Simulation summary

AgSnIrS3 (Cmcm), 193Ir Mössbauer spectrum; r²SCAN; isomer shift against Ir metal (Ir) -0.83 mm/s
Rb4NaPu3O8 (C2/m); r2SCAN+U; other spins edge below the valence band top 2.59 eV; other spins edge above the conduction band bottom 1.40 eV
ThCo$_2$As$_2$ (P4/nmm); r²SCAN; net magnetic moment 0.00 μB per atom
BaAuGa$_2$ (R$\bar{3}$m); r²SCAN; absorption of a small sphere in water (400 to 700 nm) 21 μm²/μm³; absorption of a small sphere in water (700 to 1350 nm) 8.5 μm²/μm³
Na$_2$VO(SO$_4$)$_2$ (P2$_1$2$_1$2$_1$); r2SCAN+U; site moments (V) 0.73 μB
LaRh$_3$Pd$_2$ (P6/mmm); r²SCAN; states at the Fermi level 0.79 per eV per atom
Na$_2$Li$_2$ZrO$_4$ (C2/m); r²SCAN; hole mass (along b) 1.3 m_e; hole mass (at 7° from the normal to the ab plane) 2.6 m_e
HfTiSbAs (P$\bar{3}$m1); r²SCAN; nearest neighbours (Ti–As) 2.56 Å; nearest neighbours (Hf–As) 2.65 Å; nearest neighbours (Ti–Sb) 2.83 Å
Y$_2$RuAuAl$_4$ (Amm2); r²SCAN; resistivity times mean free path along worst axis 33.3 ×10⁻¹⁶ Ω m²
BiFeO4 (Cmmm); r2SCAN+U; nearest neighbours (Fe–O) 2.01 Å; nearest neighbours (Bi–O) 2.08 Å
Ca$_3$Ni$_2$In$_3$ (C2/m); r²SCAN; formation energy -0.41 eV per atom
C$_{12}$H$_6$N$_4$O$_2$S (P$\bar{1}$); r2SCAN+rVV10; mean electron effective mass 2.90 electron masses